First-principles data

When Be on the Si site paired with Ti on the Si site (BeSi–TiSi) in 4H-SiC (Si_h–Si_k site pair, M(q = -1) = 1 μ_B, M(q = -2) = 0 μ_B) is calculated with DD-r2SCAN (remark: the carrier changes its orbital on the way; such barriers missed their lab check, and real ones can be far lower), the classical capture barrier from the configuration-coordinate curves (electron capture at charge -1) is 0.79 eV, the Marcus capture barrier (electron capture at charge -1) is 1.14 eV and the Marcus capture barrier (hole capture at charge -2) is 0.16 eV.
When Ge on Ga's site next to Mn on Ga's site in wurtzite GaN (P63mc) (net spin 4 μB at charge +1 and 5 μB at charge 0) is calculated with DD-r2SCAN (remark: such barriers missed their lab check, and real ones can be far lower), the classical capture barrier from the configuration-coordinate curves (electron capture at charge +1) is 0.85 eV, the Marcus capture barrier (electron capture at charge +1) is 1.01 eV and the Marcus capture barrier (hole capture at charge 0) is 0.16 eV.
We ran DD-r2SCAN on C on a lattice site paired with S on a lattice site (CSi–SSi) in Si (M_tot = 1 μ_B at q = +1, M_tot = 0 μ_B at q = 0) (remark: such barriers missed their lab check, and real ones can be far lower) and found that its classical capture barrier from the configuration-coordinate curves (electron capture at charge +1) is 1.26 eV, its Marcus capture barrier (electron capture at charge +1) is 0.87 eV and its Marcus capture barrier (hole capture at charge 0) is 0.23 eV.
When Tc on the Al site (TcAl) in AlN (overall spin moment 0 μB when the defect charge is 0, 1 μB when it is -1, metastable arrangement when it is -1) is calculated with DD-r2SCAN (remark: a lower electronic state was found; from an extrapolated curve; such barriers missed their lab check, and real ones can be far lower), the classical capture barrier from the configuration-coordinate curves (electron capture at charge 0) is 0.43 eV.